First-principles data

At the DFT-PBEsol level, O diffusion along the coherent interface of W(001) with TiN(001) (coincidence-site match of 1:1 surface cells, θ = 0°, TiN strain 5.9%, 5.9%) (remark: the same calculation in r2SCAN missed its lab check; an idealized interface) shows an interstitial O migration energy along [010] of 0.41 eV and an interstitial O migration energy along [-100] of 0.41 eV.